Task: estimate the HSE06 result for Fe₂TlSe₂ in I4/mmm, tetragonal.
Answer: maximum local spin moment 3.272 μ_B

Q: What does PBEsol+D3 give for a substitutional Te impurity at the Cl site (Te_Cl) in KAuCl₂ in P6₃/mmc, hexagonal (1 out of 16)?
A: The total magnetization of the cell is 1 μ_B and the maximum local spin moment is 0.863 μ_B.

Task: estimate the PBEsol result for Hf₅MnRh₄ in P4/mmm, tetragonal.
Answer: mean atomic volume 16.5 Å³/atom

Task: estimate the HISS result for the (110) surface of TaMn4Al3 in P4/mmm (8.5 Å film).
Answer: N(E) within ~0.2 eV of EF 0.333 states/eV per atom, near-EF spin polarization -23.75 % and maximum local spin moment 4.189 μ_B

Q: What does LDA give for a (010)-oriented surface of HfPtSi₂ in Pmn2₁, orthorhombic (film thickness 17.1 Å) (remark: doubtful: it includes the strain energy of another functional's geometry)?
A: The specific surface energy is 2.05 J/m2.

Q: What does PBEsol give for Ni₂PtF₈ in C2/m, monoclinic (remark: not the ground state; without LO-TO splitting)?
A: The highest phonon wavenumber at q = 0 (without LO–TO splitting) is 569 1/cm.

Q: What does PBEsol give for VSnS₄ in P2₁/c, monoclinic?
A: The lattice parameter along the a axis is 5.857 angstrom, the cell length b is 6.182 angstrom and the cell parameter along the c axis is 6.211 angstrom.

Q: What does HSE12s give for Ga substituting for Ge (next to 1 C) in Ge5Si9C2 in Pmm2 (1 in 20)?
A: The N(E) within ~0.4 eV of EF is 0.060 states/eV per atom.